DFT results

compound & space group & system & theory & remark & result \\
\hline
MgZrNi$_2$Bi$_2$ intermetallic & #122 & (110) facet, t$_{film}$ = 4.4 Å & PBEsol & - & ionization energy 4.01 eV \\
PtCu6Zn & P4/mmm & neutral Cu vacancy (site 1 of 2), 32-atom cell & HSE06 & - & density of states within about 0.4 eV of the Fermi level 0.206 states/eV per atom \\
calcium gallium antimonide (Ca$_4$GaSb) & #123 & neutral v$_\text{Ca}$, 24 atoms per supercell, pure elements as reference & SG4 & doubtful: it includes the strain energy of another functional's geometry & formation energy 1.81 eV \\
ZrRh$_5$Al$_4$ intermetallic & - & (101) slab, thickness ≈ 9 Å, indices referred to the ordered cell, Mg substituted for the outermost Al & r2SCAN & - & work function 3.66 eV \\
hafnium nickel germanide (Hf$_3$NiGe$_2$) & #62 & (001) facet, t$_{film}$ = 10.2 Å & HISS & - & theoretical band gap 0.00 eV \\
In$_7$GaP$_5$As$_3$ & #156 & neutral v$_\text{P}$ (site 2 of 5), 48 atoms per supercell, pure elements as reference & MACE-MPA-0 (machine-learned potential) & - & formation energy 2.11 eV \\
Y$_4$Rh$_3$Pd intermetallic & #123 & neutral Rh$_\text{Pd}$, 32 atoms per supercell, pure elements as reference & PET-OMat-S (machine-learned potential) & - & formation energy 0.12 eV \\
Al3AsSb2 & I-4m2 & - & PBEsol & - & lowest optical phonon at the zone centre (negative if imaginary) 59.27 cm⁻¹ \\
Ti$_2$TaBi intermetallic & #123 & - & PBEsol & - & density of states within about 0.2 eV of the Fermi level 0.772 states/eV per atom; mean Fermi velocity 3.285 10⁵ m/s; shear modulus (Hill average) 68.67 GPa; Young's modulus (Hill average) 175.7 GPa; elastic constant C11 213.3 GPa; elastic constant C12 104.8 GPa \\
Al2CS & P-4m2 & Sn substituting for Al, 1 in 16 & HSE06 & doubtful: it includes the strain energy of another functional's geometry & substitution energy 2.64 eV \\
Fe$_4$Co intermetallic & #69 & (001) facet, t$_{film}$ = 9.9 Å & PBEsol & - & magnetic moment 2.37 μB per atom \\
sodium iron selenide (Na$_2$FeSe$_2$) & #72 & Ga$_\text{Fe}$, 1-in-6 replacement & HSE06 & not the ground state & lattice constant a 6.701 Å; lattice constant b 11.82 Å; lattice constant c 6.045 Å; mean distance from the doped site to its 4 nearest neighbours 2.411 Å; change in volume per atom 2.721 % \\
PtSbSe & #31 & (110) facet, t$_{film}$ = 9.6 Å & r2SCAN & - & density of states within about 0.2 eV of the Fermi level 0.384 states/eV per atom \\
barite-type barium chromate & - & (100) facet, t$_{film}$ = 4.5 Å & rMS-RPBEl & - & ionization energy 6.56 eV \\
SrMgRh$_4$ intermetallic & #216 & neutral O$_\text{i}$, periodic cell with 24 atoms & PBEsol & - & density of states within about 0.4 eV of the Fermi level 1.056 states/eV per atom \\
CuBSSe & #9 & (010) facet, t$_{film}$ = 7.2 Å & PBEsol & - & surface energy 0.43 J/m² \\